Simulation summary

LC-ωPBE + transition-state theory with a kT/h prefactor predicts that a trivalent carbon defect bonded to three silicon atoms near the interface of SiO2 on the polar faces of 4H-SiC (0.8 Å into the 4H-SiC from interface 2, the C face, (000-1), of 4H-SiC against SiO2, total charge 0, reaction: among the atoms of C• + HCl, a step that breaks Cl-H and forms Si-Cl and O-H) (remark: one path at one site in one model; a more direct path may be much lower; not checked against measurements) has a log10(k_forward [s⁻¹]), ZPE included, at 125 °C of -7.6, a log10(k_forward [s⁻¹]), ZPE included, at 400 °C of 1.0, a log10 of the ZPE-corrected reverse rate constant in s⁻¹ at 125 °C of 9.7 and a log10 of the ZPE-corrected reverse rate constant in s⁻¹ at 400 °C of 11.2.

HSE06 + transition-state theory with a kT/h prefactor predicts that a threefold-coordinated Si with two O and one Si neighbours and an unpaired dangling bond, near the SiO2/Si(001) interface (model 2) (0.9 Å into the amorphous SiO2 from interface 1, total charge 0, reaction: Si• + H2 → Si-H + H) (remark: one path at one site in one model; an end point may not be fully relaxed; this method missed its lab check) has a log10(k_forward [s⁻¹]), ZPE included, at 125 °C of 2.8 and a log10(k_forward [s⁻¹]), ZPE included, at 400 °C of 7.2.

HISS + transition-state theory with a kT/h prefactor predicts that an O vacancy near the interface of amorphous Al2O3 on amorphous InGa3Zn2O8 (4.9 Å into the amorphous InGa3Zn2O8 from interface 1, total charge 0, reaction: the O vacancy + H2 → 2 H on its cations) (remark: one path at one site in one model; not checked against measurements) has a log10(k_forward [s⁻¹]), ZPE included, at 125 °C of 3.9, a log10(k_forward [s⁻¹]), ZPE included, at 400 °C of 7.8, a log10 of the ZPE-corrected reverse rate constant in s⁻¹ at 125 °C of -2.2 and a log10 of the ZPE-corrected reverse rate constant in s⁻¹ at 400 °C of 4.2.

r2SCAN+rVV10 + transition-state theory with a kT/h prefactor predicts that a Si₂Ge≡Ge• centre near the SiO2/relaxed Si0.5Ge0.5(001) interface (1.4 Å into the Si0.5Ge0.5 from interface 1, total charge 0, reaction: Ge• + H2 → Ge-H + H) (remark: one path at one site in one model; the released atom ends up bonded, not free; the same calculation in HSE06 missed its lab check) has a log10(k_forward [s⁻¹]), ZPE included, at 125 °C of -1.8, a log10(k_forward [s⁻¹]), ZPE included, at 400 °C of 4.5, a log10 of the ZPE-corrected reverse rate constant in s⁻¹ at 125 °C of 3.8 and a log10 of the ZPE-corrected reverse rate constant in s⁻¹ at 400 °C of 7.7.

RPBE + transition-state theory with a kT/h prefactor gives a Si dangling bond (backed by two Si and one Ge, a centre of the Pb family) near the interface of Si0.75Ge0.25(001)/SiO2 interface with Si0.75Ge0.25 pseudomorphically strained to Si (0.9 Å into the Si0.75Ge0.25 from interface 1, total charge 0, reaction: Si• + H2O → Si-OH + H) (remark: one path at one site in one model; the released atom ends up bonded, not free; not checked against measurements) a log10(k_forward [s⁻¹]), ZPE included, at 125 °C of 3.2 and a log10(k_forward [s⁻¹]), ZPE included, at 400 °C of 7.4.

HSE06 + transition-state theory with a kT/h prefactor predicts that a 2Si+1Ga-backed N dangling-bond trap near Si3N4 on polar-face GaN (1.4 Å into the amorphous Si3N4 from interface 1, the Ga face, (0001), of GaN against Si3N4, total charge 0, reaction: N• + H2 → N-H + H) (remark: one path at one site in one model; the dangling bond's spin starts on another atom; not checked against measurements) has a log10(k_forward [s⁻¹]), ZPE included, at 125 °C of 6.9, a log10(k_forward [s⁻¹]), ZPE included, at 400 °C of 9.6, a log10 of the ZPE-corrected reverse rate constant in s⁻¹ at 125 °C of 6.9 and a log10 of the ZPE-corrected reverse rate constant in s⁻¹ at 400 °C of 9.6.

r2SCAN+rVV10 + transition-state theory with a kT/h prefactor gives a regular In-O bond near the interface of amorphous Al2O3 on amorphous InGaZn4O7 (2.0 Å into the amorphous InGaZn4O7 from interface 2, total charge 0, reaction: among the atoms of In-O + HF, a step that breaks In-O, Zn-F, Zn-O, Zn-O, O-H and Al-O and forms In-F, Zn-O, Zn-O, Zn-F, O-Al, Al-O and O-H) (remark: one path at one site in one model; a more direct path may be much lower; not checked against measurements) a log10(k_forward [s⁻¹]), ZPE included, at 125 °C of 8.3, a log10(k_forward [s⁻¹]), ZPE included, at 400 °C of 10.4, a log10 of the ZPE-corrected reverse rate constant in s⁻¹ at 125 °C of 2.0 and a log10 of the ZPE-corrected reverse rate constant in s⁻¹ at 400 °C of 6.7.

r2SCAN + transition-state theory with a kT/h prefactor predicts that unsaturated Si bond on an Si atom bonded to one Ge, one O and one Si near the interface of HfO2/SiO2 on Si0.75Ge0.25(001) with the in-plane lattice constant of Si (0.6 Å into the Si0.75Ge0.25 from interface 1, the upper (001) face of Si0.75Ge0.25 against SiO2, total charge 0, reaction: Si• + H2S → Si-SH + H) (remark: one path at one site in one model; the released atom ends up bonded, not free; more than one step, with one saddle converged; not checked against measurements) has a log10(k_forward [s⁻¹]), ZPE included, at 125 °C of 8.7, a log10(k_forward [s⁻¹]), ZPE included, at 400 °C of 10.7, a log10 of the ZPE-corrected reverse rate constant in s⁻¹ at 125 °C of 7.9 and a log10 of the ZPE-corrected reverse rate constant in s⁻¹ at 400 °C of 10.2.

LC-ωPBE + transition-state theory with a kT/h prefactor predicts that a Si DB backed by three N atoms near the interface of Si3N4 with the polar faces of Al0.25Ga0.75N (1.0 Å into the amorphous Si3N4 from interface 2, the N face, (000-1), of Al0.25Ga0.75N against Si3N4, total charge 0, reaction: Si• + H2O → Si-OH + H) (remark: one path at one site in one model; the released atom ends up bonded, not free; not checked against measurements) has a log10(k_forward [s⁻¹]), ZPE included, at 125 °C of -1.4, a log10(k_forward [s⁻¹]), ZPE included, at 400 °C of 4.7, a log10 of the ZPE-corrected reverse rate constant in s⁻¹ at 125 °C of 2.9 and a log10 of the ZPE-corrected reverse rate constant in s⁻¹ at 400 °C of 7.2.

HISS + transition-state theory with a kT/h prefactor gives an O vacancy near an interface of the HfO2/SiO2/Si(001) stack (0.3 Å into the Si from interface 1, the upper (001) face of Si against SiO2, total charge +1, reaction: Si-H-Si → Si-Si + H on a nearby anion) (remark: one path at one site in one model; not checked against measurements) a log10(k_forward [s⁻¹]), ZPE included, at 125 °C of -16.8 and a log10(k_forward [s⁻¹]), ZPE included, at 400 °C of -4.5.

RPBE + transition-state theory with a kT/h prefactor predicts that oxygen vacancy near the a-SiO2/a-InGaZnO4 interface (0.3 Å into the amorphous SiO2 from interface 1, total charge 0, reaction: the O vacancy + H2 → 2 H on its cations) (remark: one path at one site in one model; may include a change elsewhere in the stack; not checked against measurements) has a log10(k_forward [s⁻¹]), ZPE included, at 125 °C of -1.4, a log10(k_forward [s⁻¹]), ZPE included, at 400 °C of 4.7, a log10 of the ZPE-corrected reverse rate constant in s⁻¹ at 125 °C of -7.8 and a log10 of the ZPE-corrected reverse rate constant in s⁻¹ at 400 °C of 0.9.

r2SCAN+rVV10 + transition-state theory with a kT/h prefactor predicts that a dangling bond of N3≡Ga• type near the Al0.25Ga0.75N(0001)/Al2O3 interface (0.9 Å into the Al0.25Ga0.75N from interface 1, the Ga face, (0001), of Al0.25Ga0.75N against Al2O3, total charge 0, reaction: Ga-H + H2O → Ga-OH + H2) (remark: one path at one site in one model; not checked against measurements) has a log10(k_forward [s⁻¹]), ZPE included, at 125 °C of 5.3 and a log10(k_forward [s⁻¹]), ZPE included, at 400 °C of 8.7.

HISS + transition-state theory with a kT/h prefactor gives an O vacancy near the interface of Al2O3 on As-terminated In0.5Ga0.5As(001) (5.2 Å into the amorphous Al2O3 from interface 1, the upper As-terminated (001) face of In0.5Ga0.5As against Al2O3, total charge +1, reaction: H in the O vacancy → the vacancy + H on a nearby anion) (remark: one path at one site in one model; not checked against measurements) a log10(k_forward [s⁻¹]), ZPE included, at 125 °C of -30.3 and a log10(k_forward [s⁻¹]), ZPE included, at 400 °C of -12.4.

r2SCAN + transition-state theory with a kT/h prefactor gives oxygen vacancy (V_O) in the vicinity of the Al2O3/GaN(0001) interface (0.8 Å into the amorphous Al2O3 from interface 1, the Ga face, (0001), of GaN against Al2O3, total charge 0, reaction: the O vacancy + H2 → 2 H on its cations) (remark: one path at one site in one model; not checked against measurements) a log10(k_forward [s⁻¹]), ZPE included, at 125 °C of -1.7, a log10(k_forward [s⁻¹]), ZPE included, at 400 °C of 4.5, a log10 of the ZPE-corrected reverse rate constant in s⁻¹ at 125 °C of -13.2 and a log10 of the ZPE-corrected reverse rate constant in s⁻¹ at 400 °C of -2.3.

r2SCAN + transition-state theory with a kT/h prefactor predicts that a regular O atom near the interface of amorphous Al2O3 on β-Ga2O3(-201) (5.4 Å into the amorphous Al2O3 from interface 2, total charge +1, reaction: O-H → H on another O, sought towards the channel's middle) (remark: one path at one site in one model; the reactants have a lower arrangement; not checked against measurements) has a log10(k_forward [s⁻¹]), ZPE included, at 125 °C of 8.1 and a log10(k_forward [s⁻¹]), ZPE included, at 400 °C of 10.3.

HISS + transition-state theory with a kT/h prefactor gives a near-interface Si dangling bond with one Ge and two Si back-bonds under HfO2/SiO2 on Si-strained Si0.5Ge0.5(001) (0.5 Å into the Si0.5Ge0.5 from interface 1, the upper (001) face of Si0.5Ge0.5 against SiO2, total charge 0, reaction: Si• + H2 → Si-H + H) (remark: one path at one site in one model; the bonds that change differ from those named; the released atom ends up bonded, not free; the same calculation in HSE06 missed its lab check) a log10(k_forward [s⁻¹]), ZPE included, at 125 °C of -4.8, a log10(k_forward [s⁻¹]), ZPE included, at 400 °C of 2.7, a log10 of the ZPE-corrected reverse rate constant in s⁻¹ at 125 °C of -1.5 and a log10 of the ZPE-corrected reverse rate constant in s⁻¹ at 400 °C of 4.6.